Calculated properties

At the optB88-vdW//rev-vdW-DF2 level, the reaction cyclo[CCHCHCHCH]* → cyclo[CCCHCHCH]* + H* on Mo/N-terminated β-Mo2N(001) (remark: not checked against measurements) shows a reaction energy (each species adsorbed separately) of -0.03 eV.
According to optB88-vdW//rev-vdW-DF2, the reaction cyclo[CH2CH2CHCHCH2CHCHCH]* → cyclo[CH2CHCHCH2CHCHCHCH]* + H* on Al/Cu-terminated θ-CuAl2(101) (remark: not checked against measurements; the surface itself rearranges) has a reaction energy (each species adsorbed separately) of 0.39 eV.
At the r²SCAN+rVV10//rev-vdW-DF2 level, the elementary reaction TiI4(ads) + SiI3(ads) → TiI3(ads) + SiI4(ads) on the Si-terminated (021) surface of C49-TiSi2 in the a < c < b setting (remark: this method puts whole depositions too far uphill; the surface itself rearranges; an adsorbate has partly split) shows a reaction energy (each species adsorbed separately) of 1.36 eV.
At the RPBE//rev-vdW-DF2 level, bond scission in SiHBr3* yielding SiHBr2* + Br* on Si-terminated HfSi(210) (axes chosen so that b < c < a) (remark: not checked against measurements) shows a reaction energy (each species adsorbed separately) of -0.98 eV.
At the rev-vdW-DF2 level, the reaction Ir(MeCp)(chd)* + O* → Ir(cyclo[C(CH2)CHCHCHCH])(chd)* + OH* on Ir(100) (chd: 1,3-cyclohexadiene) (remark: this method puts whole depositions too far uphill; an adsorbate's ring lies on the surface, and has nearly left its metal) shows a reaction energy (each species adsorbed separately) of -1.41 eV.
According to RPBE//rev-vdW-DF2, the C2–H bond-breaking step CHC* → C2* + H* on Al-terminated D023-ZrAl3(110) (remark: not checked against measurements) has a reaction energy (each species adsorbed separately) of 0.36 eV.
According to rev-vdW-DF2, the surface reaction cyclo[CCCHCHCH](ads) → cyclo[CCCCHCH](ads) + H(ads) on Ti5Si3(0001) with mixed Si/Ti termination (remark: not checked against measurements; the program warned about an electronic state) has a reaction energy (each species adsorbed separately) of -0.99 eV.